Simulation summary

[r2SCAN+rVV10] wurtzite AlN with Zr on 18.8% of the cation sites and compensating vacancies on 6.25% of the cation sites, stress-free, one quasi-random Al36Zr9N48 cell: mean Born effective charge of Al (perpendicular to c) = 2.63 e, mean Born effective charge of Al (along c) = 2.77 e, mean Born effective charge of Zr (perpendicular to c) = 3.91 e, mean Born effective charge of Zr (along c) = 4.51 e, mean Born effective charge of N (perpendicular to c) = -2.71 e, mean Born effective charge of N (along c) = -2.92 e
[PBEsol on rescaled r2SCAN geometries] dimolybdenum nitride (#141), free-standing 0.79 nm thick (001) film, 12 atomic layers, 300 K, current along the more conductive in-plane <100> axis (remark: not checked against measurements): ballistic conductance per width (Fermi level shifted by -0.2 eV) = 8.30 G₀/nm, ballistic conductance per width (Fermi level shifted by -0.1 eV) = 8.15 G₀/nm, ballistic conductance per width (Fermi level shifted by +0.1 eV) = 7.34 G₀/nm, ballistic conductance per width (Fermi level shifted by +0.2 eV) = 7.56 G₀/nm